DFT results

DFT (PBEsol) run on orthorhombic Zr2AuC (zirconium gold carbide) (Cmcm), (100) surface plane, 4.9 Å thin film finished: density of states N(E) averaged over approximately EF ± 0.2 eV = 0.736 states/eV per atom
OFR2 run on rhombohedral Hf2ZrNbN3 (hafnium zirconium niobium nitride) (R3m) finished: density of states N(E) averaged over approximately EF ± 0.2 eV = 0.479 states/eV per atom
DFT (r2SCAN) run on orthorhombic HfPtSi2 (hafnium platinum silicide) (Pmn21), (010) surface plane, 17.1 Å thin film (remark: doubtful) finished: density of states N(E) averaged over approximately EF ± 0.2 eV = 0.325 states/eV per atom
DFT (PBEsol) run on rhombohedral V3Cr3Ge2 (vanadium chromium germanide) (R32), (10-10) surface plane, 3.8 Å thin film finished: density of states N(E) averaged over approximately EF ± 0.2 eV = 1.092 states/eV per atom
DFT (r2SCAN) run on orthorhombic RhPtGe2 (rhodium platinum germanide) (Pmn21) finished: density of states N(E) averaged over approximately EF ± 0.2 eV = 0.165 states/eV per atom
DFT (r2SCAN) run on ZrRuSb (F-43m), (110) surface, 6.6 Å film finished: density of states N(E) averaged over approximately EF ± 0.2 eV = 1.035 states/eV per atom
DFT (PBEsol) run on orthorhombic intermetallic Ag3CuIn (Pnma), (100) surface plane, 3.5 Å thin film finished: density of states N(E) averaged over approximately EF ± 0.2 eV = 0.466 states/eV per atom
r2SCAN+rVV10 run on orthorhombic intermetallic NiCu3 (Pmmn), (001) surface plane, 4.3 Å thin film finished: density of states N(E) averaged over approximately EF ± 0.2 eV = 0.542 states/eV per atom
DFT-LDA run on rhombohedral intermetallic Pt2NiIn4 (R-3m) finished: density of states N(E) averaged over approximately EF ± 0.2 eV = 0.525 states/eV per atom
SG4 run on trigonal Sc3GeS2 (P-3m1) finished: density of states N(E) averaged over approximately EF ± 0.2 eV = 0.403 states/eV per atom
DFT (r2SCAN) run on CsReCl6 (R-3), (11-20) surface, 14.0 Å film finished: density of states N(E) averaged over approximately EF ± 0.2 eV = 0.471 states/eV per atom, spin polarization around the Fermi energy = 100 %, highest spin moment of any atom = 1.420 μ_B
HISS run on rhombohedral Bi2AsSe (R-3m), (11-20) surface plane, 10.2 Å thin film finished: density of states N(E) averaged over approximately EF ± 0.2 eV = 0.164 states/eV per atom
optB88-vdW run on tetragonal intermetallic Nb6VPd (I4/mmm) finished: density of states N(E) averaged over approximately EF ± 0.2 eV = 0.994 states/eV per atom
optPBE-vdW run on Zr4GaSi (zirconium gallium silicide), (101)-oriented slab, around 8 Å in thickness, indices relative to the ordered structure's axes, outermost Ga exchanged for Sn finished: density of states N(E) averaged over approximately EF ± 0.2 eV = 0.888 states/eV per atom
DFT (r2SCAN) run on Zr5In3, (110) film, about 8 Å thick ({101} on the underlying tetragonal axes), with Sn for the outermost In finished: density of states N(E) averaged over approximately EF ± 0.2 eV = 1.074 states/eV per atom
DFT (r2SCAN) run on Zr4CuSe4S4 (F-43m), (001) surface, 15.6 Å film finished: density of states N(E) averaged over approximately EF ± 0.2 eV = 0.249 states/eV per atom